DFT results

Compound; Space group; Case; Theory; Result
tetragonal Fe₃PtNi₄; I4/mmm, No. 139; gallium substituting for platinum, substituted fraction x = 1/4; r²SCAN-L; "near-Fermi-level density of states (DOS, window half-width ≈ 0.4 eV) 0.725 states/eV per atom; spin polarization near the Fermi level -57.04 %; total magnetization of the cell 44.85 μB; maximum spin magnetic moment on a single atom 2.853 μB"
Sc4BiSb2; I-42d; -; r²SCAN+SOC; near-Fermi-level density of states (DOS, window half-width ≈ 0.4 eV) 0.962 states/eV per atom